First-principles data

We ran r2SCAN+rVV10//rev-vdW-DF2 on CH₂N* → CH₂* + N* on the Al-terminated NiAl(100) surface (remark: not checked against measurements) and found that its reaction energy E_rxn, non-interacting separate adsorbates is -1.20 eV.

We ran rev-vdW-DF2 on O loss from cyclo[C(CH₂CO)CHCHCHCH]* to the surface, giving cyclo[C(CH₂C)CHCHCHCH]* + O*, on Ir(100) (remark: not checked against measurements) and found that its reaction energy E_rxn, non-interacting separate adsorbates is 0.01 eV.

When the ligand transfer O* + PF5 → O-PF4* + F*, which hands F to a top Mg atom (originally bonded to 5 O) on clean MgO(100) slab (A = 1.41 nm² per surface cell) is calculated with r2SCAN+rVV10 (remark: not checked against measurements; a halogen has also taken the site of a surface O), the energy of reaction at the most stable site found, referenced to the separated reactants is -2.55 eV.

We ran r2SCAN+rVV10//rev-vdW-DF2 on the loss of one O atom from adsorbed CF₂O to the Pt(111) surface, leaving CF₂* and O* (remark: not checked against measurements) and found that its reaction energy E_rxn, non-interacting separate adsorbates is 0.11 eV.

We ran RPBE//rev-vdW-DF2 on the surface reaction cyclo[C(CHCH)CHCHCHCH]* → cyclo[C(CHC)CHCHCHCH]* + H* over the Al-terminated (101̄1) plane of Ni₂Al₃ (remark: not checked against measurements) and found that its reaction energy E_rxn, non-interacting separate adsorbates is -0.20 eV.

When the ligand transfer F* + Al(CH3)3 → CH3* + AlF(CH3)2, which hands CH3 to a top Al atom (originally bonded to 3 O and 3 F; already with 2 CH3 in place of as many F) on fluorinated alpha-Al₂O₃(0001), 15.3 F/nm² (A = 1.37 nm² per surface cell) is calculated with rev-vdW-DF2//r2SCAN+rVV10 (remark: not checked against measurements; a surface atom is also pulled from its site; other bonds change too), the E_rxn, isolated reactants to isolated products is 1.15 eV, the reaction energy from the separated reactants to the adsorbed products, before desorption is 0.26 eV and the E_des of the gaseous product is 0.88 eV.

When the reaction O-W(NtBu)2(NMe2)* → O-WH(NtBu)2* + MeN=CH2 (β-hydride elimination; following O-H* + W(NtBu)2(NMe2)2 → O-W(NtBu)2(NMe2)* + HNMe2; the grafted W is bonded to one O of the surface) on α-cristobalite SiO2(101) with 4.9 single silanols per nm² (1.63 nm² cell) is calculated with rev-vdW-DF2//r2SCAN+rVV10 (remark: not checked against measurements), the reaction energy to the separated products is 2.08 eV, the surface reaction energy before desorption of the gaseous product is 1.61 eV and the gaseous product desorption energy is 0.47 eV.

When the reaction Ti(CH3)* → Ti(CH2)* + H* on Si/Ti-terminated C54-TiSi2(131) (axes a < b < c) is calculated with r2SCAN+rVV10//rev-vdW-DF2 (remark: this method puts whole depositions too far uphill), the reaction energy E_rxn, non-interacting separate adsorbates is 0.57 eV.

We ran rev-vdW-DF2//r2SCAN+rVV10 on the reaction Ga(CH3)3(g) → Ga(CH3)2* + CH3* (dissociative adsorption; Ga(CH3)2 goes to the As atom and CH3 to the In atom) at two bonded surface atoms (bare In and bare As) on clean GaAs(110) (1.35 nm² cell) (remark: not checked against measurements) and found that its ΔE_rxn from the separated reactants to the product is -0.92 eV.

We ran r2SCAN+rVV10//rev-vdW-DF2 on the reaction AlI* + H* → Al* + HI* on Al-terminated D023-ZrAl3(110) (remark: this method puts whole depositions too far uphill) and found that its reaction energy E_rxn, non-interacting separate adsorbates is 1.64 eV.

When the etch step HBr(g) → Br (on 1 Zr) + H (on 1 O) (HBr splitting its H-Br bond, starting over Zr and O) on hydroxylated monoclinic ZrO₂(001) (7.5 nm⁻² bridging OH) (1.07 nm² slab model) is calculated with HSE06-D3(BJ)//r2SCAN+rVV10 (remark: not checked against measurements), the reaction energy ΔE_r (product relative to isolated reactants) is -1.71 eV.

When the reaction N-TiCl3* + NH → N-TiCl2(NH)* + Cl (ligand's substitution by a radical; following N-H* + TiCl4 → N-TiCl3* + HCl; the grafted Ti is bonded to one N and two NH of the surface) on TiN(111) with a full monolayer of NH in the next-layer N positions (lateral cell area of 0.93 nm²) is calculated with RPBE//r2SCAN+rVV10 (remark: not checked against measurements), the energy of reaction between isolated reactants and isolated products is -0.62 eV.